Relaxed structures from a DFT study of an As dangling bond (backed by two Ga and one In) near the interface of Al2O3 on In0.5Ga0.5As(110)

They can include metastable forms and reference structures, such as a clean host or a free molecule. Learned potentials proposed many of the starting structures, and made any amorphous part.

A reaction's end (Al60As54Ga30H5In24O90, charge +1), relaxed in r2SCAN:
263
Lattice="11.849 0 0 0 12.4576 0 0.4713 -0.3127 30.4117" pbc="T T T"
As 1.758 4.006 0.185
As 7.402 8.288 0.237
As 1.856 12.318 0.428
As 7.537 12.265 0.431
As 7.864 4.079 0.457
As 1.991 8.078 0.512
Ga 3.309 5.908 0.55
Ga 9.027 1.683 0.728
Ga 8.888 6.432 0.68
Ga 8.864 10.202 0.749
Ga 2.932 2.02 0.925
Ga 2.984 10.232 1.017
In 0.277 4.069 2.361
In 6.228 4.104 2.522
In 0.275 8.186 2.49
In 6.154 8.179 2.518
In 0.271 12.317 2.534
As 10.544 1.965 2.636
As 10.482 6.145 2.555
As 10.493 10.253 2.614
In 6.163 12.383 2.608
As 4.613 2.034 2.695
As 4.545 6.125 2.677
As 4.62 10.288 2.793
As 1.753 4.068 4.588
As 7.739 8.206 4.629
Ga 3.165 2.021 4.717
Ga 9.124 1.98 4.677
As 7.757 4.068 4.662
Ga 3.158 6.109 4.69
Ga 9.126 6.139 4.654
As 1.801 8.207 4.663
Ga 9.111 10.275 4.664
As 1.813 12.381 4.682
As 7.757 12.37 4.696
Ga 3.145 10.287 4.756
In 0.182 -0.061 6.726
In 6.12 -0.061 6.746
In 0.194 4.079 6.696
In 6.134 4.08 6.729
As 4.515 6.146 6.75
As 10.442 6.153 6.746
In 0.176 8.232 6.713
In 6.126 8.211 6.7
As 10.441 10.316 6.743
As 4.519 2.016 6.786
As 10.437 2.016 6.772
As 4.539 10.305 6.778
As 1.768 -0.057 8.814
As 7.693 -0.056 8.845
Ga 3.126 2.023 8.845
Ga 9.057 2.015 8.836
As 1.753 4.091 8.805
As 7.696 4.088 8.836
Ga 3.123 6.159 8.791
Ga 9.068 6.156 8.818
As 1.763 8.242 8.797
As 7.706 8.234 8.793
Ga 3.123 10.315 8.795
Ga 9.05 10.322 8.785
As 4.492 6.162 10.833
As 4.514 10.321 10.816
In 6.066 -0.034 10.909
In 11.996 -0.044 10.88
As 4.47 2.029 10.928
As 10.391 2.03 10.925
In 6.087 4.089 10.913
In 12.011 4.085 10.9
As 10.41 6.165 10.905
In 6.085 8.228 10.855
In 11.995 8.254 10.871
As 10.39 10.333 10.85
Ga 8.925 10.354 12.845
As 1.777 -0.08 12.934
Ga 3.129 6.169 12.879
As 1.776 8.256 12.915
Ga 3.164 10.323 12.863
As 7.608 -0.009 13.017
Ga 3.128 2.012 13.028
Ga 8.994 2.038 12.997
As 1.777 4.095 12.966
As 7.624 4.116 13.035
Ga 9.017 6.172 12.972
As 7.635 8.232 12.957
In 11.855 -0.103 14.862
In 11.943 8.334 14.939
As 10.27 10.3 14.85
As 4.576 10.394 14.865
As 10.453 2.05 15.003
As 4.388 6.173 14.986
As 10.436 6.179 15.01
In 6.009 8.222 15.034
In 6.014 4.097 15.148
In 12.043 4.104 15.051
As 4.451 2.018 15.163
In 6.208 0.004 15.289
Ga 2.611 6.481 16.683
Ga 3.027 10.358 16.733
As 1.606 -0.058 16.908
Ga 8.896 10.266 16.904
Ga 2.787 2.067 17.021
As 7.92 3.833 17.004
Ga 9.01 6.031 17.02
As 1.394 8.528 17.134
As 7.558 8.071 17.161
Ga 9.612 1.763 17.347
As 1.494 4.294 17.323
As 7.795 -0.019 17.398
H 4.006 10.508 17.965
H 7.151 4.003 18.3
O 3.566 6.66 18.325
O 10.298 10.011 18.267
O 10.82 2.857 18.456
O 3.368 1.47 18.892
O 9.951 5.572 18.854
O 10.434 0.525 18.995
O 4.945 4.082 19.13
Al 11.325 4.477 19.112
Al 10.937 11.373 19.186
Al 2.068 0.162 19.279
Al 3.756 5.301 19.399
Al 3.825 7.862 19.582
Al 7 8.459 19.606
O 5.125 9.042 19.563
Al 9.7 9.121 19.702
O 8.008 9.892 19.665
O 0.747 11.209 19.708
O 8.721 7.68 19.863
Al 11.134 1.854 19.966
Al 3.989 2.7 19.989
O 6.227 11.588 20.041
O 2.738 4.101 20.232
Al 8.959 6.048 20.245
O 3.154 11.292 20.231
O 1.066 1.385 20.258
O 2.25 8.378 20.338
Al 4.816 10.633 20.31
O 5.898 2.311 20.4
Al 6.209 4.027 20.386
O 0.659 5.71 20.397
O 7.308 5.404 20.525
O 4.476 6.514 20.529
Al 1.833 10.124 20.513
O 11.242 8.56 20.64
O 10.89 3.626 20.744
O 10.028 10.773 20.739
Al 6.274 0.689 20.751
Al 8.054 11.213 20.752
Al 0.738 7.409 20.886
O 8.006 0.541 21.095
O 6.655 7.959 21.378
Al 1.618 4.629 21.493
Al 5.9 6.332 21.602
O 10.616 1.202 21.674
O 3.506 2.154 21.667
Al 1.813 1.804 21.787
O 5.411 4.507 21.912
O 9.773 5.95 21.866
Al 11.125 9.97 21.955
O 5.209 0.424 22.071
O 1.129 9.98 22.127
O 4.939 10.202 22.083
Al 8.959 1.423 22.234
Al 10.148 4.217 22.243
O 7.712 10.498 22.38
O 1.092 3.216 22.519
Al 6.41 9.267 22.534
O 8.685 3.158 22.608
O 2.579 5.457 22.71
O 0.517 7.089 22.698
O 1.358 0.515 22.938
Al 4.778 1.981 22.992
Al 10.574 7.165 22.996
Al 11.41 0.435 23.054
O 5.158 6.601 23.171
O 10.363 8.892 23.152
Al 4.715 11.616 23.229
Al 4.281 5.038 23.333
O 10.98 11.252 23.286
O 8.882 0.451 23.714
O 11.076 4.407 23.715
Al 1.907 9.666 23.684
O 2.841 8.189 23.802
O 6.399 1.978 23.897
Al 1.913 6.631 23.91
Al 7.907 11.393 23.937
O 4.218 3.426 24.035
O 4.032 0.742 24.137
Al 7.538 3.317 24.121
O 3.152 10.893 24.091
O 6.085 8.754 24.167
O 6.211 11.704 24.192
Al 0.404 3.009 24.295
Al 2.296 0.588 24.45
O 11.122 1.573 24.363
Al 4.477 7.665 24.385
O 10.069 6.735 24.621
Al 10.663 10.039 24.58
O 6.851 4.76 24.678
O 3.543 6.043 24.907
O 0.643 9.675 24.886
O 8.811 10.275 24.94
O 2.002 2.251 24.96
Al 5.972 0.685 25.283
Al 9.435 1.285 25.251
Al 11.173 5.356 25.258
O 8.766 2.938 25.355
O 0.852 6.414 25.389
Al 3.636 2.809 25.57
O 12.031 3.865 25.849
Al 6.499 8.525 25.887
Al 3.253 11.014 25.919
O 1.991 -0.199 25.982
O 7.677 0.491 25.984
O 7.465 7.025 26.069
O 4.764 8.185 26.106
Al 9.214 7.048 26.156
O 4.947 1.817 26.331
Al 6.79 5.323 26.312
O 4.847 11.444 26.279
O 10.726 10.301 26.356
Al 3.725 5.634 26.639
O 2.937 4.009 26.73
O 10.151 5.672 26.765
O 2.457 9.707 26.79
Al 0.599 9.942 26.75
Al 8.924 10.113 26.764
O 10.057 1.459 26.884
O 7.073 9.838 26.913
O 5.311 5.471 27.099
Al 1.121 6.823 27.138
Al 8.929 3.063 27.163
Al 1.264 3.69 27.232
O 9.381 8.385 27.287
O 7.676 4.326 27.512
O 2.838 6.98 27.451
Al 3.686 8.578 27.488
O 12.093 8.276 27.605
Al 1.683 0.376 27.699
Al 5.675 10.741 27.674
Al 7.835 0.337 27.778
O 0.878 2.014 27.812
O 0.446 11.519 27.915
O 9.048 11.494 27.913
O 0.698 5.274 27.965
Al 4.87 1.243 28.079
O 6.158 -0.092 28.233
O 3.281 0.613 28.236
Al 11.023 1.878 28.271
O 7.986 2 28.272
O 10.347 3.53 28.335
Al 10.804 5.227 28.353
O 4.672 9.58 28.478
Al 10.581 8.277 28.627
Al 10.672 11.498 28.747
Al 6.915 3.315 28.895
O 5.377 2.576 29.052
O 10.488 6.624 29.364
H 1.444 10.147 29.369
O 10.699 0.694 29.516
H 1.472 9.4 29.464
O 10.537 9.845 29.477
H 4.839 5.69 29.818
